DFT results

InBNP in P3m1 | PBE+D3 | lowest zone-center optical phonon frequency (negative if imaginary) 130.8 1/cm
Sc2InAlN4 in Pmmm, at 10 gigapascals | GGA-PBEsol | lowest zone-center optical phonon frequency (negative if imaginary) 128.2 1/cm
Pb3ZrTi2O9 in Pm | SevenNet-l3i5+D3(BJ) (machine-learned potential) | lowest zone-center optical phonon frequency (negative if imaginary) 37.39 1/cm
ordered Sc0.8Al0.2N in R-3m | GGA-PBE | lowest zone-center optical phonon frequency (negative if imaginary) 121.1 1/cm
HfTi3Se8 in Cm | SevenNet-l3i5 (machine-learned potential) | lowest zone-center optical phonon frequency (negative if imaginary) -36.27 1/cm
TaCu in R-3m | EAM (force field) | lowest zone-center optical phonon frequency (negative if imaginary) 73.17 1/cm
InTe in P6_3/mmc, constrained to the InSe lattice | r2SCAN+D3(BJ) | lowest zone-center optical phonon frequency (negative if imaginary) 25.23 1/cm
BAs in P63/mmc, +3% biaxial strain in the (0001) plane, other dimensions held | rev-vdW-DF2 | lowest zone-center optical phonon frequency (negative if imaginary) 26.21 1/cm
Sr2CaTi2O7 in I4mm | MACE-MPA-0 (machine-learned potential) | lowest zone-center optical phonon frequency (negative if imaginary) -64.87 1/cm
ordered CoGe0.25Si0.75 in R3 | GGA-PBEsol | lowest zone-center optical phonon frequency (negative if imaginary) 184.8 1/cm
LaSc2YO6 in R32 | MACE-MPA-0 (machine-learned potential) | lowest zone-center optical phonon frequency (negative if imaginary) -148.3 1/cm
Li2PtGa in F-43m | LDA | lowest zone-center optical phonon frequency (negative if imaginary) 163.9 1/cm
ZnSiN2 in P3m1, +0.5% uniaxial strain along [0001] | GGA-PBEsol | lowest zone-center optical phonon frequency (negative if imaginary) 162.6 1/cm
hcp K in P6_3/mmc | GGA-PBEsol | lowest zone-center optical phonon frequency (negative if imaginary) 33.00 1/cm
hexagonal diamond Si in P6_3/mmc, +3% equibiaxial strain in (0001) | MACE-MPA-0 (machine-learned potential) | lowest zone-center optical phonon frequency (negative if imaginary) 150.1 1/cm
CdSnS2 in Pmm2, constrained to the PbSnS2 lattice | GGA-PBEsol | lowest zone-center optical phonon frequency (negative if imaginary) -72.79 1/cm
TiAl2 in Cmmm, uniaxially strained by +2.25% along [001] | GGA-PBE | lowest zone-center optical phonon frequency (negative if imaginary) 218.4 1/cm
NaSb in P4/mmm, constrained to the NaPb lattice | GGA-PBE | lowest zone-center optical phonon frequency (negative if imaginary) 90.70 1/cm
FeMnCdPb in P4mm | SevenNet-l3i5 (machine-learned potential) | lowest zone-center optical phonon frequency (negative if imaginary) 65.60 1/cm
Hg3S2Te in P3m1 | r²SCAN | lowest zone-center optical phonon frequency (negative if imaginary) 10.68 1/cm
ZrO2 in P4_2/nmc, +3.6% equibiaxial strain in (001) | SevenNet-l3i5 (machine-learned potential) | lowest zone-center optical phonon frequency (negative if imaginary) -89.67 1/cm
HfH2 in I4/mmm, constrained to the TiH2 lattice | r²SCAN | lowest zone-center optical phonon frequency (negative if imaginary) 1378 1/cm
InGaAl2N4 in P-42m, +4.5% shear strain between [110] and [001] | r2SCAN+D3(BJ) | lowest zone-center optical phonon frequency (negative if imaginary) 159.8 1/cm | ε∞ (isotropic average) 5.199 | static refractive index n(0) averaged over directions 2.280
Ga3AlAs4 in P3m1 | GGA-PBEsol | lowest zone-center optical phonon frequency (negative if imaginary) 47.11 1/cm